Simulation summary

## Nb3GaN (Cmcm)
MACE-MPA-0 (machine-learned potential) results
V/N: 14.4 Å³/atom

## V2Re7 (P-3m1), -2.4% biaxial strain in the (0001) plane
r2SCAN+SOC results
V/N: 14.0 Å³/atom